Simulation summary

[ωB97X-D3(BJ)] intermediate of the gas-phase ligand exchange Co(tmeda)Cl2 + AlH(CH3)2 → CoH(tmeda)Cl + Al(CH3)2Cl, quartet, with both the old and the new bonds; tmeda: tetramethylethylenediamine: length of the Co–Cl bond that is cleaved in the reaction = 2.47 Å, Mayer bond order of the reaction's scissile Co–Cl bond = 0.39, length of the Al–H bond that is cleaved in the reaction = 1.70 Å, Mayer bond order of the reaction's scissile Al–H bond = 0.52, d(Co–H) for the bond formed by the reaction = 1.74 Å, Co-H MBO (bond formed on reaction) = 0.44
[ωB97X-D3(BJ)] formation of Co(SiClF2)Cl from CoCl2 and SiF2 via gas-phase insertion: Co–Cl bond distance (reacting bond, first reactant) = 2.09 Å, Mayer's bond order for the reacting cobalt-chlorine bond in the first-listed reactant = 1.13, q_Hirshfeld(Co) in the first reactant = 0.44 e